Simulation summary

| formula | space group | case | theory | remark | result |
|---|---|---|---|---|---|
| Y₂Ni₂SiTe | R3m, rhombohedral | (112̄0) surface plane, 8.6 Å thick film | DFT-HSE06 | - | ionization energy 3.21 eV |
| SnCuO₂ | P4mm, tetragonal | free-standing 2D crystal, 4 monolayers | r2SCAN+D3(BJ) | - | density of states within about 0.2 eV of the Fermi level 0.223 states/eV per atom |
| NaPd₃ | I4/mmm, tetragonal | Au(Pd) defect (site 1 of 2), 1-in-24 replacement | DFT-PBEsol | doubtful | density of states within about 0.4 eV of the Fermi level 0.871 states/eV per atom |
| K₂MnV₂O₇ | P4̄2₁m, tetragonal | Ti(V) defect, 1-in-4 replacement | DFT (LDA) | doubtful: it includes the strain energy of another functional's geometry | substitution energy -0.89 eV |
| TiIn₃O₆ | R3, rhombohedral | - | RPBE | doubtful | density of states within about 0.4 eV of the Fermi level 0.284 states/eV per atom; spin polarisation near the Fermi level 41.64 % |
| TaTiC2 | P4/mmm | (110) surface, 8.8 Å film | DFT-PBEsol | - | work function 3.94 eV |
| CuPt-ordered InGaP2 | R3m | neutral In-on-P antisite (next to 1 Ga and 3 In), 28-atom cell | DFT (LDA) | - | net spin moment of the cell 0.000 μB; largest spin moment on one atom 0.000 μB |
| molybdenum (Mo) | - | (111) surface plane, 4.5 Å thick film | DFT-PBEsol | doubtful | density of states within about 0.2 eV of the Fermi level 0.650 states/eV per atom |